DFT-r2SCAN run on FeCoB2 (space group P1, No. 1) (remark: doubtful: it includes the strain energy of another functional's geometry) finished: configurational energy (Amm2 ordering taken as zero) = 14.57 meV/atom
LMBJ run on ZnCd7SeTe7 (space group Pmm2, No. 25) finished: m_e* = 0.15 mₑ